Within r2SCAN+rVV10, a free-standing (10-10) film of 12 cation layers cut from α (corundum, R-3c) Al2O3 (indexed on a 4.8 × 4.8 × 13.0 Å cell, with 2 × (O replaced by 2 F) on each face per 62 Å² cell) (remark: not checked against measurements) is found to have a mean cation Bader charge in cation layer 1 (counted from the surface, mean of both faces) of 2.51 e, a mean cation Bader charge in cation layer 2 (counted from the surface, mean of both faces) of 2.52 e, a mean cation Bader charge in cation layer 3 (counted from the surface, mean of both faces) of 2.52 e, a mean cation Bader charge in cation layer 4 (counted from the surface, mean of both faces) of 2.52 e, a mean cation Bader charge in cation layer 5 (counted from the surface, mean of both faces) of 2.52 e and a mean cation Bader charge in cation layer 6 (counted from the surface, mean of both faces) of 2.52 e.